DFT results

At the rev-vdW-DF2 level, the reaction CH3OH* → CH3* + OH* on Ru(0001) precovered with 1.3 cod per nm² (1.59 nm² cell, cod: 1,5-cyclooctadiene) (remark: this method missed its lab check on clean surfaces' barriers; the clean surface's cell may differ in width) shows a transition-state energy relative to that on the clean surface, both referenced to the gas phase of 0.03 eV.
According to r2SCAN+rVV10//rev-vdW-DF2, N2H4* → NH2NH* + H* on Ir(211) at a MeCp precoverage of 1.6 nm⁻² (1.82 nm² surface supercell) (remark: the same calculation in rev-vdW-DF2 missed its lab check on clean surfaces' barriers; the clean surface's cell may differ in width) has a transition-state energy relative to that on the clean surface, both referenced to the gas phase of 0.34 eV.
According to rev-vdW-DF2, the reaction Mo(N(CH3)2)4* → Mo(CH3NCH2)(N(CH3)2)3* + H* on Si-terminated tetragonal MoSi2(112) precovered with 3.6 N(CH3)2 per nm² (1.65 nm² surface supercell) (remark: this method missed its lab check on clean surfaces' barriers; the clean surface was searched harder than the layer; it binds differently on the clean surface) has a transition-state energy relative to that on the clean surface, both referenced to the gas phase of 2.24 eV.
At the optB88-vdW//rev-vdW-DF2 level, breakdown of Rh(CH2CHCH2)(CO)2* into Rh(CO)2* and CH2CHCH2* on an Rh(211) surface carrying a preadsorbed O layer of 7.5 atoms per nm² (1.07 nm² surface supercell) (remark: the same calculation in rev-vdW-DF2 missed its lab check on clean surfaces' barriers; the layer rearranges into a higher form than its reference, and a lower one may exist; it binds differently on the clean surface; the clean surface's value is doubtful) shows a transition-state energy relative to that on the clean surface, both referenced to the gas phase of 2.04 eV.
According to optB88-vdW//rev-vdW-DF2, the reaction TiI4* + Al* → TiI3* + AlI* on Al-terminated Al3Ti(110) precovered with 17.1 Al per nm² (1.4 nm² cell) (remark: the same calculation in rev-vdW-DF2 missed its lab check on clean surfaces' barriers; the surface itself rearranges; only an estimate, as no saddle converged) has a transition-state energy relative to that on the clean surface, both referenced to the gas phase of 0.52 eV.
At the optB88-vdW//rev-vdW-DF2 level, the reaction Mo(CH2CHCH2)3(CH2CHCH)* → Mo(CH2CHCH2)3* + CH2CHCH* on Mo(110) precovered with 9.1 O per nm² (1.75 nm² cell) (remark: the same calculation in rev-vdW-DF2 missed its lab check on clean surfaces' barriers; the clean surface was searched harder than the layer; the clean surface's cell may differ in width; the clean surface's value is doubtful) shows a transition-state energy relative to that on the clean surface, both referenced to the gas phase of 2.14 eV.
At the optB88-vdW//rev-vdW-DF2 level, Co(CH2CHCH2)(CO)3* dissociation to Co(CH2CHCH)(CO)3* and H* on the Co/Si-terminated CoSi(100) surface at a preadsorbed Cl coverage of 6.4 nm⁻² (1.56 nm² surface supercell) (remark: the same calculation in rev-vdW-DF2 missed its lab check on clean surfaces' barriers; the barrier may be too high, as the path starts above the reactants' lowest state; the surface itself rearranges; the layer rearranges into a higher form than its reference, and a lower one may exist) shows a transition-state energy relative to that on the clean surface, both referenced to the gas phase of 1.46 eV.
At the RPBE//rev-vdW-DF2 level, the reaction AlH(CH3)2* → Al(CH3)2* + H* on Al-terminated RuAl(100) precovered with 1.9 dmbd per nm² (1.61 nm² cell, dmbd: 2,3-dimethylbutadiene) (remark: the clean surface's cell may differ in width) shows a transition-state energy relative to that on the clean surface, both referenced to the gas phase of 0.89 eV.